DFT results

According to GGA-PBEsol, the SnSi3 (0 1 0) surface (space group Fmm2, No. 42) (9.6 Å layer with hydrogen surface passivation) has a nucleus-to-nucleus film thickness excluding hydrogen atoms of 8.299 Å and a d_min (non-H atoms only) of 2.358 Å.
According to r²SCAN, the (0001) facet of lonsdaleite (carbon) (space group P63/mmc, No. 194) (10.4 Å layer with hydrogen surface passivation) has a nucleus-to-nucleus film thickness excluding hydrogen atoms of 8.817 Å and a d_min (non-H atoms only) of 1.527 Å.
According to GGA-PBE, the hexagonal-diamond germanium (0001) surface (space group P63/mmc, No. 194) (13.4 Å layer with hydrogen surface passivation) has a nucleus-to-nucleus film thickness excluding hydrogen atoms of 10.75 Å and a d_min (non-H atoms only) of 2.476 Å.
According to GGA-PBE, the SnGe (0001) surface (space group P-6m2, No. 187) (21.6 Å layer with hydrogen surface passivation) has a nucleus-to-nucleus film thickness excluding hydrogen atoms of 18.66 Å and a d_min (non-H atoms only) of 2.511 Å.
At the GGA-PBEsol level, the (0 0 1) facet of gray tin (tin) (11.4 Å layer with hydrogen surface passivation) shows a nucleus-to-nucleus film thickness excluding hydrogen atoms of 9.661 Å and a d_min (non-H atoms only) of 2.802 Å.
According to r²SCAN, the (11-20) surface of Sn2GeSi (space group P3m1) (4.2 Å film, hydrogen-capped) has a nucleus-to-nucleus film thickness excluding hydrogen atoms of 2.297 Å and a d_min (non-H atoms only) of 2.389 Å.
At the GGA-PBEsol level, the SnSi2 (1 0 0) surface (space group I41/amd, No. 141) (4.1 Å layer with hydrogen surface passivation) shows a nucleus-to-nucleus film thickness excluding hydrogen atoms of 2.212 Å and a d_min (non-H atoms only) of 2.328 Å.
At the GGA-PBEsol level, the SnSi2Ge3 (1 0 0) surface (space group I-4m2, No. 119) (6.1 Å layer with hydrogen surface passivation) shows a nucleus-to-nucleus film thickness excluding hydrogen atoms of 4.141 Å and a d_min (non-H atoms only) of 2.384 Å.
According to GGA-PBEsol, the (10-10) surface of wurtzite SiGe (space group P63mc) (13.6 Å film, hydrogen-capped) has a nucleus-to-nucleus film thickness excluding hydrogen atoms of 11.21 Å and a d_min (non-H atoms only) of 2.390 Å.
At the r²SCAN level, the (0001) surface of SiSn (space group P-6m2) (13.9 Å film, hydrogen-capped) shows a nucleus-to-nucleus film thickness excluding hydrogen atoms of 11.09 Å and a d_min (non-H atoms only) of 2.368 Å.
At the GGA-PBEsol level, the Si2GeSn (11-20) surface (space group R3m, No. 160) (8.1 Å layer with hydrogen surface passivation) shows a nucleus-to-nucleus film thickness excluding hydrogen atoms of 6.420 Å and a d_min (non-H atoms only) of 2.364 Å.
At the GGA-PBE level, the (11-20) surface of Si3GeSn2 (space group P3m1) (6.3 Å film, hydrogen-capped) shows a nucleus-to-nucleus film thickness excluding hydrogen atoms of 4.376 Å and a d_min (non-H atoms only) of 2.380 Å.